Calculated properties

RPBE gives an individual Co ad-atom on Co(0001) whose topmost layer has one in four atoms replaced by Cr (remark: the added element's arrangement is assumed) a distance to the closest Co atom at the energetically most favorable site of 2.29 Å, a zad − z_top(clean) at the lowest-energy site of 1.54 Å, a Bader charge in the ground-state adsorption site of 0.01 e and a size of the adatom's Hirshfeld spin moment at its lowest-energy binding site of 2.10 μB.